| crystal | space group | theory | energy of formation [eV per atom] |
|---|---|---|---|
| SbP3O9 | Cc | r2SCAN | -2.10 |